DFT results

Crystal	Symmetry	System	Theory	Result
Ga2Ti3N	#213	P replacing N, 1-in-4 replacement	HSE06 hybrid DFT	substitutional energy 1.5 eV
In2S3	R-3c	(10-10) surface, 5.7 Å film	r2SCAN meta-GGA	ionisation energy 6.8 eV
MnRbFrF6	#216	-	r2SCAN meta-GGA	E_form -3.0 eV atom⁻¹
Co2CuTe4	#141	neutral antisite Te on the Cu sublattice, 28-atom simulation cell	r2SCAN meta-GGA	DOS near EF (about ±0.4 eV) 0.391 states/eV per atom
InAgZr6	#200	neutral Zr vacancy, 32-atom simulation cell	HLE17	DOS near EF (about ±0.4 eV) 1.207 states/eV per atom
TaSn2TiSe5S3	#6	-	SOGGA	DOS near EF (about ±0.4 eV) 0.277 states/eV per atom
Na2CdGeO4	I-4	-	DFT-LDA	calculated maximum bandgap in the neighbourhood of the Fermi energy 2.051 eV; calculated gap between the highest occupied and lowest unoccupied levels 2.051 eV
NiCo2W(100) surface	#119	slab thickness = 7.1 Å	vdW-DF-cx	calculated bandgap 0.0 eV
Al5Ni4Ru(110) surface	#123	slab thickness = 4.1 Å	r2SCAN+rVV10	DOS near EF (about ±0.2 eV) 0.589 states/eV per atom
BiAg5Ba2S6	#12	-	DSH	calculated maximum bandgap in the neighbourhood of the Fermi energy 2.521 eV; calculated gap between the highest occupied and lowest unoccupied levels 2.521 eV
Cu2Au3(110) surface	#139	slab thickness = 8.0 Å	r2SCAN meta-GGA	vacuum work function 5.0 eV
AlPS4	C2/m	-	rVV10	hole conductivity effective mass (directional harmonic mean) 1.239 m_0; isotropic shear modulus μ (Hill approximation) 19.12 GPa; Young's modulus (Voigt–Reuss–Hill average) 48.05 GPa; Hill-averaged Poisson ratio 0.257